Simulation summary

## Ti at the coincidence interface of Al(111) with Ti-terminated TiN(111), most stable site, one solute atom per 0.90 nm², matched at 13:12 surface cells, rotated by 16.1°, TiN strained by -1.7% and -1.7%
DFT-r2SCAN results
remark: an idealized interface, with no sites tried inside the TiN; may depend on the cell's size
nearest Al neighbor distance of the Ti solute: 2.74 Å
Hirshfeld magnetic moment of the Ti solute: 0.00 μB
V_Voronoi of the Ti solute: 15.9 Å^3

## Ti substituting for Al at the Σ5 (210)[001] symmetric tilt grain boundary in L1_2-Al3Sc, most stable site, solute coverage of 1 atom per 1.12 nm²
DFT-r2SCAN results
nearest Al neighbor distance of the Ti solute: 2.74 Å
nearest Sc neighbor distance of the Ti solute: 2.93 Å
Hirshfeld magnetic moment of the Ti solute: 1.15 μB
V_Voronoi of the Ti solute: 17.0 Å^3

## Ti→Ir substitution (Ti in place of Ir) at the Σ3 (111)[1-10] symmetric tilt GB in CsCl-structure IrAl, most stable site, solute coverage of 1 atom per 0.62 nm²
DFT-r2SCAN results
nearest Al neighbor distance of the Ti solute: 2.65 Å
nearest Ir neighbor distance of the Ti solute: 2.67 Å
net atomic charge of the Ti solute (Bader): 1.34 e
Hirshfeld magnetic moment of the Ti solute: 0.00 μB
V_Voronoi of the Ti solute: 14.5 Å^3